Calculated properties

When electrons in As2Se3 [P-3m1] is calculated with HSE06 + SOC, the Seebeck coefficient S at T = 600 K and doping concentration 1e+18 cm⁻³ is -507 uV/K, the Seebeck coefficient S at T = 600 K and doping concentration 1e+19 cm⁻³ is -318 uV/K, the Seebeck coefficient S at T = 600 K and doping concentration 1e+20 cm⁻³ is -160 uV/K and the Seebeck coefficient S at T = 600 K and doping concentration 1e+21 cm⁻³ is -82 uV/K.